Computed values

ligand-exchange pathway from RuF₅ + SiH₂I₂ to RuF₄I + SiH₂FI in the gas phase / r2SCAN-D4//ωB97X-D3(BJ) (remark: not checked against measurements; DFT didn't confirm the whole path) / transition-state enthalpy at 298 K (relative to the separated reactants, quartet path, step 3 of 3) -4.1 kJ/mol
ligand-exchange pathway from WBr₅ + BCl₃ to WBr₄Cl + BBrCl₂ in the gas phase / ωB97M-V//ωB97X-D3(BJ) (remark: not checked against measurements; strong spin-orbit coupling is left out) / transition-state enthalpy at 298 K (relative to the separated reactants, doublet path, step 2 of 2) 14.7 kJ/mol
ligand-exchange pathway from Ti(CH₃)Cl₃ + Al(C₂H₅)₃ to Ti(C₂H₅)Cl₃ + Al(C₂H₅)₂(CH₃) in the gas phase / PBE0-D3(BJ)//ωB97X-D3(BJ) (remark: not checked against measurements) / transition-state enthalpy at 298 K (relative to the separated reactants, singlet path, step 2 of 2) -2.3 kJ/mol
ligand-exchange pathway from BBr₃ + BCl₃ to BBr₂Cl + BBrCl₂ in the gas phase / PBE0-D3(BJ)//ωB97X-D3(BJ) (remark: not checked against measurements) / transition-state enthalpy at 298 K (relative to the separated reactants, singlet path, step 2 of 2) 50.8 kJ/mol
gas-phase protolysis Pt(CH3)2CpI + HI → Pt(CH3)CpI2 + CH4 / r2SCAN-D4//ωB97X-D3(BJ) (remark: the same calculation in ωB97M-V missed its lab check on activation energies) / transition-state enthalpy at 298 K (relative to the separated reactants, singlet path, step 1 of 2) 92.4 kJ/mol
gas-phase ligand exchange Rh(C2H4)2(acac) + AlCl3 → Rh(C2H4)2Cl + Al(acac)Cl2, acac: acetylacetonate / r2SCAN-D4//ωB97X-D3(BJ) (remark: not checked against measurements) / transition-state enthalpy at 298 K (relative to the separated reactants, singlet path, step 1 of 2) -26.8 kJ/mol
gas-phase ligand exchange Ir(hfac)(CO)2 + Zn(C2H5)2 → Ir(C2H5)(CO)2 + Zn(C2H5)(hfac), hfac: hexafluoroacetylacetonate / PBE0-D3(BJ)//ωB97X-D3(BJ) (remark: not checked against measurements; DFT didn't confirm the whole path; part of the path wasn't followed, so the barrier may be higher) / transition-state enthalpy at 298 K (relative to the separated reactants, singlet path) 18.3 kJ/mol
ligand-exchange pathway from Co(CH₂CHCH₂)(CO)₃ + BCl₃ to CoCl(CO)₃ + BCl₂CH₂CHCH₂ in the gas phase / PW6B95-D3(BJ)//ωB97X-D3(BJ) (remark: not checked against measurements; part of the path wasn't followed, so the barrier may be higher) / transition-state enthalpy at 298 K (relative to the separated reactants, singlet path, step 1 of 2) 68.3 kJ/mol